Computed values

Compound  Space group  System  Method  Remark  Change in fault energy per 1% of sites, estimated for a dilute random solid solution [mJ/m²]
Pt  Fm3̄m  Nb on Pt's site at the intrinsic stacking fault on (111)  r2SCAN  this method missed its lab check  -8.6